SiO2 (amorphous, surface OH: 4.1 nm⁻²), band of the C-C stretch of CH3 bonded to C (mixed with the N-C stretch of CH2 bonded to C and N; the lower in wavenumber of 2 such; one mode per cell) at the reacting site after the step (O)2Hf(NEtMe)2* + H2O → (O)2Hf(NEtMe)(OH)* + HNEtMe (earlier: Hf(NEtMe)4 binds at O-H and loses NEtMe as HNEtMe, then the grafted group loses NEtMe as HNEtMe to another O-H), cell area 1.5 nm² / rev-vdW-DF2 (remark: such values missed their lab check in r2SCAN+rVV10; one small patch, and a learned potential made the glass; the product may have lower forms) / harmonic frequency 872 cm-1